Computed values

crystal; symmetry; system; functional; remark; result
tetragonal cadmium iron oxide CdFe₂O₄; #141; (001) plane strained biaxially by +2%, remaining dimensions unchanged; MACE-MPA-0 (machine-learned potential); doubtful; "strain-induced change in total energy 9.478 meV atom⁻¹; mean in-plane stress σ_∥ (positive = tensile) 5.902 GPa"
2H-WSe₂; -; (0001) plane strained biaxially by +2.4%, remaining dimensions unchanged; GFN1-xTB (tight binding); -; "strain-induced change in total energy 13.37 meV atom⁻¹; mean in-plane stress σ_∥ (positive = tensile) 4.500 GPa"
tetragonal Fe₂CoNi intermetallic; #123; +1% strain applied along the [001] axis; PET-OMat-S (machine-learned potential); -; "strain-induced change in total energy 0.397 meV atom⁻¹; stress along the uniaxial loading direction (positive for tension) 1.062 GPa"
monoclinic Sn₂Ge₃SiN₈; #6; +1% (001) biaxial strain; PBE; -; "strain-induced change in total energy 1.997 meV atom⁻¹; mean in-plane stress σ_∥ (positive = tensile) 2.466 GPa"
tetragonal indium aluminum phosphide InAlP₂; #115; -1% strain applied along the [110] axis; MS2; -; "strain-induced change in total energy 0.538 meV atom⁻¹; stress along the uniaxial loading direction (positive for tension) -0.708 GPa"
trigonal Mo₂Se₃Te; #156; -2.4% (0001) biaxial strain; SevenNet-0+D3(BJ) (machine-learned potential); -; "strain-induced change in total energy 15.80 meV atom⁻¹; mean in-plane stress σ_∥ (positive = tensile) -5.152 GPa"
hexagonal NaMg₁₄V intermetallic; #187; +0.8% (0001) biaxial strain; MACE-MPA-0 (machine-learned potential); -; "strain-induced change in total energy 0.662 meV atom⁻¹; mean in-plane stress σ_∥ (positive = tensile) 0.571 GPa"
rhombohedral gallium oxide Ga₂O₃; #148; -1.2% strain applied along the [0001] axis; PBE; doubtful: it includes the strain energy of another functional's geometry; strain-induced change in total energy 3.809 meV atom⁻¹
tetragonal tin silicide SnSi₂; #119; -1.6% (110) biaxial strain; LDA; -; "strain-induced change in total energy 4.894 meV atom⁻¹; mean in-plane stress σ_∥ (positive = tensile) -2.038 GPa"
Rb2AgInCl6 double perovskite; Fm-3m; -1% biaxial strain in the (001) plane; r²SCAN; -; "strain-induced change in total energy 1.236 meV atom⁻¹; mean in-plane stress σ_∥ (positive = tensile) -0.626 GPa"
MAX-phase Ti₂CGe; -; -2.25% strain applied along the [0001] axis; PBEsol; -; "strain-induced change in total energy 6.036 meV atom⁻¹; stress along the uniaxial loading direction (positive for tension) -6.072 GPa"
tetragonal HgZnAl₆ intermetallic; #123; +1.2% (110) biaxial strain; PET-OMat-S (machine-learned potential); -; "strain-induced change in total energy 0.770 meV atom⁻¹; mean in-plane stress σ_∥ (positive = tensile) 0.545 GPa"
trigonal Na₃Cl₂I; #164; (0001) plane strained biaxially by +2.4%, remaining dimensions unchanged; PET-MAD-S 1.6 (machine-learned potential); -; "strain-induced change in total energy 4.800 meV atom⁻¹; mean in-plane stress σ_∥ (positive = tensile) 1.201 GPa"
tetragonal samarium zinc silicide SmZnSi; #129; -1.5% strain applied along the [100] axis; SevenNet-0 (machine-learned potential); -; "strain-induced change in total energy 0.720 meV atom⁻¹; stress along the uniaxial loading direction (positive for tension) -0.761 GPa"
hexagonal Ti₃Co₃GeSi₂; #174; +2.4% strain applied along the [11̄00] axis; PET-OMat-S (machine-learned potential); -; "strain-induced change in total energy 4.378 meV atom⁻¹; stress along the uniaxial loading direction (positive for tension) 4.568 GPa"
monoclinic gallium aluminum nitride GaAlN₂; #6; +1.2% (010) biaxial strain; PET-MAD-S 1.6 (machine-learned potential); -; "strain-induced change in total energy 3.945 meV atom⁻¹; mean in-plane stress σ_∥ (positive = tensile) 4.782 GPa"
γ-Si₃N₄; -; +1.5% (001) biaxial strain; LDA; -; "strain-induced change in total energy 6.693 meV atom⁻¹; mean in-plane stress σ_∥ (positive = tensile) 8.697 GPa"
NbSeI2; -; sheet, -2.4% biaxial strain in its plane; PBEsol; -; "strain-induced change in total energy 11.48 meV atom⁻¹; mean normal membrane stress (tension positive) -1.644 N/m"
orthorhombic Tl₆SiGeF₁₄; #65; (100) plane strained biaxially by +2.4%, remaining dimensions unchanged; r²SCAN; -; "strain-induced change in total energy 3.404 meV atom⁻¹; mean in-plane stress σ_∥ (positive = tensile) 1.866 GPa"
rhombohedral Zn₂SnSiO₆; #146; +3% (112̄0) biaxial strain; PBEsol; -; "strain-induced change in total energy 17.89 meV atom⁻¹; mean in-plane stress σ_∥ (positive = tensile) 9.519 GPa"
Cu2InAlO4; C2/m; +1% uniaxial strain along [100]; PBE; -; "strain-induced change in total energy 1.044 meV atom⁻¹; stress along the uniaxial loading direction (positive for tension) 2.771 GPa"
TiWO5; Amm2; +3% biaxial strain in the (010) plane; MACE-MPA-0 (machine-learned potential); -; "strain-induced change in total energy 28.64 meV atom⁻¹; mean in-plane stress σ_∥ (positive = tensile) 10.75 GPa"
cubic C; #227; -1.5% (111) biaxial strain; non-SCC DFTB (tight binding); -; "strain-induced change in total energy 11.42 meV atom⁻¹; mean in-plane stress σ_∥ (positive = tensile) -22.28 GPa"
CoAgCuPd; P3m1; +0.8% biaxial strain in the (0001) plane; SevenNet-l3i5 (machine-learned potential); -; "strain-induced change in total energy 1.271 meV atom⁻¹; mean in-plane stress σ_∥ (positive = tensile) 1.612 GPa"
rutile GeO₂; #136; +2% strain applied along the [100] axis; LDA; -; "strain-induced change in total energy 2.021 meV atom⁻¹; stress along the uniaxial loading direction (positive for tension) 3.761 GPa"
monoclinic Sn₄S₅Se₃; #8; -2.4% strain applied along the [010] axis; PET-OMat-S (machine-learned potential); -; "strain-induced change in total energy 2.903 meV atom⁻¹; stress along the uniaxial loading direction (positive for tension) -1.599 GPa"
rhombohedral cadmium mercury telluride CdHgTe₂; #160; -1.5% [11̄00] uniaxial strain, lateral dimensions fixed; Stillinger-Weber (force field); -; "strain-induced change in total energy 1.602 meV atom⁻¹; stress along the uniaxial loading direction (positive for tension) -1.021 GPa"
monoclinic Cu₂In₂Se₃S; #5; -0.8% strain applied along the [010] axis; PBE; -; strain-induced change in total energy 0.224 meV atom⁻¹
K2ClBr; R-3m; +1% biaxial strain in the (0001) plane; AM05; -; "strain-induced change in total energy 0.506 meV atom⁻¹; mean in-plane stress σ_∥ (positive = tensile) 0.230 GPa"
monoclinic SnSSe; #11; +1.6% (100) biaxial strain; MACE-MPA-0+D3(BJ) (machine-learned potential); -; "strain-induced change in total energy 5.151 meV atom⁻¹; mean in-plane stress σ_∥ (positive = tensile) 2.084 GPa"
monoclinic InGaPAs; #6; +2.4% (100) biaxial strain; LDA; -; "strain-induced change in total energy 8.282 meV atom⁻¹; mean in-plane stress σ_∥ (positive = tensile) 2.345 GPa"
orthorhombic chromium manganese gallium germanide CrMn₅GaGe; #38; under +5.4% shear between [001] and [010]; MACE-MPA-0 (machine-learned potential); doubtful: it relaxed to a cell whose proportions differ from the given one's by over 8%; "strain-induced change in total energy 11.20 meV atom⁻¹; shear stress τ 5.315 GPa"